Calculated properties

Formula; Symmetry; System; Functional; Remark; Result
TaMo₃CN₃; P3m1; -; PET-OMat-S (machine-learned potential); -; volume 10.4 Å³ per atom
In₂GaP₂As(0 1 0) surface; Imm2; 18.3 Å thick film; PBE; doubtful: it includes the strain energy of another functional's geometry; surface energy 0.62 J/m²
AgCuAl2; -; (110) film, about 8 Å thick, with Ni for the outermost Ag; LDA; -; "mean distance to the nearest neighbour 2.386 Å; height between the outermost atoms 7.190 Å; distance from a replaced site to the nearest atom of the rest of the film 2.259 Å"
ZrSeTe; P3̄m1; As-on-Se substitution (As_{Se}), site fraction 1/8; MACE-MPA-0 (machine-learned potential); doubtful: it includes the strain energy of another functional's geometry; substitution energy 1.68 eV